[rev-vdW-DF2//r2SCAN+rVV10] acetic acid adsorbed on Si(100)-(2×1), with one Cl on each dimer atom, molecularly adsorbed at 0.85 per nm² (remark: not checked against measurements): binding energy to the surface (negative if bound) = -0.22 eV
[rev-vdW-DF2] MoF6 adsorbed on bare Pt(111), coverage 0.94 per nm², intact (remark: the same calculation in r2SCAN+rVV10 missed its lab check): binding energy to the surface (negative if bound) = -0.42 eV
[RPA@PBEsol//r2SCAN+rVV10] atomic H adsorbed on θ-TaN(0001), with a full layer of NH in the places of the next N, adsorbate loading of 1.12 per nm² (remark: not checked against measurements; an idealized termination): binding energy to the surface (negative if bound) = -2.32 eV
[vdW-DF2] Cl(ads) on bare Cu(100), atomic adsorption, adsorbate loading of 0.99 per nm² (remark: the same calculation in r2SCAN+rVV10 missed its lab check): binding energy to the surface (negative if bound) = -3.04 eV, adsorption energy E_ads, with ½ E(Cl2) as the adsorbate reference = -1.90 eV
[rev-vdW-DF2//r2SCAN+rVV10] TiI4 on fluorinated monoclinic HfO2(-111) with 18.3 F/nm², molecularly adsorbed at 0.76 per nm² (remark: not checked against measurements; the surface is metastable, as it has a lower form; a bond of the surface opens): binding energy to the surface (negative if bound) = -0.46 eV
[vdW-DF2] H2O adsorbed at the bare (001) face of β-Mo2N, molecularly adsorbed at 0.69 per nm² (remark: the same calculation in r2SCAN+rVV10 missed its lab check; the surface is metastable, as it has a lower form): binding energy to the surface (negative if bound) = -0.67 eV
[optB88-vdW//rev-vdW-DF2] adsorbed cyclic C(CCH2)CHCHCHCH on the IrAl(110) surface exposing both Al and Ir (remark: the same calculation in rev-vdW-DF2 missed its lab check): ΔE_ads (negative for stable adsorption) = -2.74 eV, ΔE_f [CH4(g)/H2(g) reference] = 7.35 eV
[r2SCAN+rVV10//rev-vdW-DF2] NiI2 adsorbed on the Ni (111) facet (remark: the same calculation in rev-vdW-DF2 missed its lab check): ΔE_ads (negative for stable adsorption) = -4.19 eV, E_f [reference phases: Ni(s), HI(g), H2(g)] = -3.61 eV
[RPBE//rev-vdW-DF2] MoI3 adsorbate on Mo3Si(110), Si-terminated (remark: the same calculation in rev-vdW-DF2 missed its lab check): ΔE_ads (negative for stable adsorption) = -3.32 eV, E_f [reference phases: Mo(s), HI(g), H2(g)] = -2.97 eV
[rev-vdW-DF2] MoO2I adsorbed on Mo(110) precovered with 8.9 C per nm², 1.12 nm² cell (remark: this method missed its lab check on clean surfaces; the surface itself rearranges; the layer rearranges into a higher form than its reference, and a lower one may exist; the layer has a lower arrangement that the search missed; may include a further rebuilding of the surface): ΔE_ads (negative for stable adsorption) = -6.34 eV
[r2SCAN+rVV10//rev-vdW-DF2] Ni(iPr-dad)2 adsorbed on Al/Ni-terminated NiAl(110) precovered with 12.2 Al per nm², 1.64 nm² cell, iPr-dad: 1,4-diisopropyl-1,4-diazabutadiene (remark: the same calculation in rev-vdW-DF2 missed its lab check on clean surfaces): ΔE_ads (negative for stable adsorption) = -1.24 eV
[HSE06-D3//r2SCAN+rVV10] 3-hexyne adsorbed on amorphous SiO2 with 4.1 OH per nm², molecularly adsorbed at 0.69 per nm² (remark: the same calculation in r2SCAN+rVV10 missed its lab check; one small patch, and a learned potential made the glass; the surface is metastable, as it has a lower form): binding energy to the surface (negative if bound) = -0.94 eV